DFT results

| Formula | Space group | Method | Energy of mixing from ZnS and HgS in the F-43m structure [meV/atom] |
|---|---|---|---|
| ordered Zn0.25Hg0.75S | P-43m | Stillinger-Weber (force field) | 12.43 |